DFT results

At the DFT (PBEsol) level, rhombohedral Li2CaMgBr6 (R3, rhombohedral) shows a ρ of 3.661 g cm⁻³, a mean nearest-neighbor separation of 2.670 Å, an a of 6.825 Å, a lattice constant c of 18.81 Å and a mean Br-site bond distance (CN = 4) of 2.750 Å.

According to rVV10, rhombohedral Mg2RuFeO6 (R3, rhombohedral) (R3 chemical order, 23% hetero-pairs) (remark: doubtful: it includes the strain energy of another functional's geometry) has a ΔEf of -1.87 eV atom⁻¹.

According to HSE06 hybrid DFT, monoclinic Ni3AuSn2Sb (Cm, monoclinic) (remark: doubtful: it includes the strain energy of another functional's geometry) has a ΔEf of -0.20 eV atom⁻¹.

At the DFT (PBEsol) level, NiPt2PdSi4 (Pm) shows a ΔEf of -0.66 eV atom⁻¹.

At the PET-OMat-S (machine-learned potential) level, Ba2Pd4As3Sb (P-4m2) shows an atomic volume of 22.5 Å3/atom.

At the SCAN+rVV10 level, rhombohedral Pb3CdSnTe5 (R3m, rhombohedral) (R3m chemical order, 29% hetero-pairs) shows a calculated energy gap of 0.38 eV.

According to HSE06 hybrid DFT, orthorhombic iron ditelluride has a calculated direct band gap of 1.440 eV.

At the v2-sregTM level, orthorhombic La2NiCu (Amm2, orthorhombic) (shear strain of +6.75% between the [100] and [001] directions) shows a DOS within ~0.2 eV of EF of 0.945 states/eV per atom and a mean magnitude of the group velocity on the Fermi surface of 2.933 10⁵ m/s.